Calculated properties

[ωB97X-D3(BJ)] first-order saddle point on the gas-phase ligand-exchange pathway from MoBr4 + BCl3 to MoBr3Cl + BBrCl2, triplet path, step 2 of 2: Mo-Br internuclear distance for the bond broken in going from reactants to products = 2.73 Å, Mayer bond order of the reaction's scissile Mo–Br bond = 0.46, B-Cl internuclear distance for the bond broken in going from reactants to products = 2.40 Å, Mayer bond order of the reaction's scissile B–Cl bond = 0.34, separation of the molybdenum and chlorine atoms between which the reaction forms a bond = 2.30 Å, Mayer bond order of the Mo–Cl bond formed in the reaction = 0.91
[ωB97X-D3(BJ)] reactant complex for gas-phase abstraction from MoBr4 by SiCl3 to give MoBr3 and SiBrCl3, quartet: Mo-Br internuclear distance for the bond broken in going from reactants to products = 2.37 Å, Mayer bond order of the reaction's scissile Mo–Br bond = 1.13, separation of the silicon and bromine atoms between which the reaction forms a bond = 3.18 Å, Mayer bond order of the Si–Br bond formed in the reaction = 0.07